DFT results

wurtzite GaN, defect pair of a Cd-for-Ga substitution and a Mn-for-Ga substitution, charge +1, spin 1, about Cs symmetry, nucleus: Mn with 4 N at 1.74 to 1.83 Å, part of the defect and with the most spin; DFT-HSE06 (remark: transition-metal guests' couplings missed their lab check; the orbital term is left out, and may be large); smallest-magnitude principal value of the ⁵⁵Mn hyperfine tensor -41.7 MHz; manganese-55 hyperfine tensor eigenvalue with the second-largest absolute value -71.5 MHz; ⁵⁵Mn hyperfine matrix eigenvalue with the largest absolute value -102 MHz; core-polarization contribution to the ⁵⁵Mn isotropic hyperfine constant -272 MHz